Calculations on a neutral vacant Au site (Vac_Au) (site 2 of 2) in tetragonal YPtAu₂ (I-4m2) (periodic cell with 36 atoms) with HSE06 hybrid DFT yield an electronic density of states near the Fermi level (within about 0.4 eV) of 0.283 states/eV per atom. Calculations on a (110)-oriented surface of tetragonal CaSc₄Zn₅ (P4/mmm) (9.5 Å slab) with DFT-LDA yield an electronic density of states near the Fermi level (within about 0.2 eV) of 1.010 states/eV per atom.